Computed values

Crystal	Symmetry	Case	Functional	Remark	Result
excess Ti atom dissolved in porous OSG (SiCOH) at two methyl groups per three Si	-	mean over cells' lowest sites	DFT-r2SCAN	not checked against measurements; the glass is a bond-switching model	double donor level (+2/+1) above Ev 2.48 eV; donor level (+1/0) above Ev 3.56 eV
wurtzite BeO	-	Re_Be defect	r2SCAN with HSE06 band edges	spin-orbit coupling matters here, and is left out; less sure for a partly filled d or f shell; an unsure finite-size correction; the carriers may be the host's own; a charge may not be stable; the host's gap may be too narrow	transition level (+4/+3) above Ev 0.41 eV; transition level (+4/+3) below Ec 9.15 eV
α-quartz GeO2	-	Br_O defect	DD-RSH-CAM	the carriers may be the host's own; a charge may not be stable; the host's gap may be too wide; this method missed its lab check	transition level (+3/+1) above Ev 2.21 eV; transition level (+3/+1) below Ec 6.17 eV
β-Si3N4	-	P_Si-P_Si associate, net spin 1 μB at charge +1 and 0 μB at charge 0, in a metastable form at charge +1	HISS	it has rearranged away from the named sites; one charge is never the lowest (negative U); this method missed its lab check	donor level (+1/0) above Ev 2.28 eV; donor level (+1/0) below Ec 4.34 eV
YAG (Y3Al5O12)	Ia-3d	Be on Al's site, on the 24d site with 4 O neighbours at a mean 1.77 Å	DD-RSH-CAM	the carriers may be the host's own; a charge may not be stable; the host's gap may be too wide; this method missed its lab check	triple donor level (+3/+2) above Ev 1.72 eV; triple donor level (+3/+2) below Ec 6.36 eV; transition level (+2/0) above Ev 2.33 eV; transition level (+2/0) below Ec 5.75 eV
rhombohedral LaAlO3	R-3c	Sn_Al defect, net spin 1 μB at charge 0 and 0 μB at charge -1	DFT-HSE06	one charge is never the lowest (negative U)	acceptor level (0/−1) above Ev 4.68 eV; acceptor level (0/−1) below Ec 0.78 eV
zinc blende GaP	F-43m	Nb_Ga defect	DD-RSH-CAM	less sure for a partly filled d or f shell; a charge may not be stable	double donor level (+2/+1) above Ev 0.07 eV; double donor level (+2/+1) below Ec 2.24 eV
HfZrO4	P-1	interstitial Cr, an ordered alloy	DFT-HSE06	a lower state may be missing; less sure for a partly filled d or f shell; a charge may not be stable; the host's gap may be too narrow; this method missed its lab check	donor level (+1/0) above Ev 5.00 eV; donor level (+1/0) below Ec 0.45 eV; acceptor level (0/−1) above Ev 5.12 eV; acceptor level (0/−1) below Ec 0.33 eV
wurtzite AlN	-	Tc_Al defect, net spin 4 μB at charge 0 and 5 μB at charge -1, in a metastable form at charge 0	DD-r2SCAN	-	acceptor level (0/−1) above Ev 3.93 eV; acceptor level (0/−1) below Ec 2.72 eV
monoclinic HfO2	P21/c	S_O-S_O associate, in its lowest form at each charge	DFT-r2SCAN	one charge would lose its carrier to a band; not checked against measurements	acceptor level (0/−1) above Ev 4.65 eV; d(ET − EV)/dp, 0/-1 level 28 meV/GPa; pressure coefficient of EC − ε(0/-1) -22 meV/GPa
alpha-Al2O3	-	C_O-H_i associate, net spin 1 μB at charge +2 and 0 μB at charge +1, in a metastable form at charge +2	DFT-r2SCAN	one charge is never the lowest (negative U); this method missed its lab check	double donor level (+2/+1) above Ev 1.14 eV; double donor level (+2/+1) below Ec 6.01 eV
zinc blende ZnSe	F-43m	In_Zn-V_Se associate, in its lowest form at each charge	DD-r2SCAN	the pair may not be bound; not checked against measurements	transition level (+3/+1) above Ev 0.45 eV; d(ET − EV)/dp, +3/+1 level -107 meV/GPa; pressure coefficient of EC − ε(+3/+1) 177 meV/GPa
zircon-type ZrSiO4	-	Er_Si defect	DD-RSH-CAM	the carriers may be the host's own; a charge may not be stable; this method missed its lab check; 4f levels left out	triple donor level (+3/+2) above Ev 1.14 eV; triple donor level (+3/+2) below Ec 6.86 eV
ordered In0.5Al0.5P	P-4m2	Ge_In defect	DFT-HSE06	a lower state may be missing; this method missed its lab check	donor level (+1/0) above Ev 1.87 eV; donor level (+1/0) below Ec 0.40 eV
rock salt PbSe	-	H_i defect	DD-RSH-CAM	a charge may not be stable; spin-orbit coupling matters here, and is left out; this method missed its lab check	transition level (+1/−1) above Ev 0.53 eV; transition level (+1/−1) below Ec 0.01 eV
orthorhombic PbZrO3	-	vanadium atom occupying a lead lattice site, on the 4h site with 8 O neighbours at a mean 2.73 Å	r2SCAN with HSE06 band edges	less sure for a partly filled d or f shell; the host's gap is unsure; this method missed its lab check	triple donor level (+3/+2) above Ev 1.72 eV; triple donor level (+3/+2) below Ec 2.14 eV; double donor level (+2/+1) above Ev 2.03 eV; double donor level (+2/+1) below Ec 1.83 eV; donor level (+1/0) above Ev 2.66 eV; donor level (+1/0) below Ec 1.20 eV
tetragonal rutile SnO2	-	N_O defect, net spin 2 μB at charge +1 and 1 μB at charge 0	DD-r2SCAN	one charge is never the lowest (negative U)	donor level (+1/0) above Ev 0.91 eV; donor level (+1/0) below Ec 3.08 eV
4H-SiC	P63mc	Mg_Si-P_C associate, on the quasi-cubic site of C and the quasi-cubic site of Si, net spin 1 μB at charge 0 and 0 μB at charge -1	DFT-HSE06	-	acceptor level (0/−1) above Ev 0.86 eV; acceptor level (0/−1) below Ec 2.28 eV
Si2CN4	Aea2	K_Si defect	DFT-HSE06	the host's gap may be too narrow	triple acceptor level (−2/−3) above Ev 2.73 eV; triple acceptor level (−2/−3) below Ec 3.05 eV
cubic SrTiO3	Pm-3m	Mo on Sr's site	r2SCAN with HSE06 band edges	less sure for a partly filled d or f shell; the host's gap is unsure	double donor level (+2/+1) above Ev 2.85 eV; double donor level (+2/+1) below Ec 0.48 eV
galena (PbS)	-	Pd_Pb defect	r2SCAN+rVV10 with HSE06 band edges	spin-orbit coupling matters here, and is left out; less sure for a partly filled d or f shell; this method missed its lab check	transition level (0/−2) above Ev 0.30 eV; transition level (0/−2) below Ec 0.51 eV
hexagonal La2O3	P-3m1	Ni_La defect, net spin 5 μB at charge +2 and 4 μB at charge +1	DFT-r2SCAN	the same atoms are lower as another defect; the spin is unsure; the host itself traps this carrier about as well; this method missed its lab check	double donor level (+2/+1) above Ev 0.06 eV; double donor level (+2/+1) below Ec 4.16 eV
zinc blende ZnS	F-43m	Sn_S defect	r2SCAN with HSE06 band edges	the host's gap may be too narrow	double donor level (+2/+1) above Ev 0.66 eV; double donor level (+2/+1) below Ec 2.72 eV; donor level (+1/0) above Ev 1.62 eV; donor level (+1/0) below Ec 1.75 eV; acceptor level (0/−1) above Ev 2.30 eV; acceptor level (0/−1) below Ec 1.08 eV
zinc blende BAs	-	Li_B defect	DFT-HSE06	-	transition level (+1/−1) above Ev 0.34 eV; transition level (+1/−1) below Ec 1.48 eV; double acceptor level (−1/−2) above Ev 0.85 eV; double acceptor level (−1/−2) below Ec 0.98 eV